Computed values

At the HSE06 level, Co at the Si position in 4H-SiC (P6₃mc) (4H polytype, charge -2, spin 3/2, on the hexagonal site of Si, about C3v symmetry, nucleus: C with 4 Si at 1.87 to 1.91 Å, 4.78 Å from the atom with the most spin, mean of 3 alike) shows a smallest-magnitude principal value of the ¹³C hyperfine tensor of 1.22 MHz, an intermediate-magnitude principal value of the ¹³C hyperfine tensor of 1.23 MHz, a principal ¹³C hyperfine coupling constant of largest magnitude of 1.94 MHz and a core-polarization correction to the ¹³C Fermi-contact hyperfine coupling of -0.04 MHz.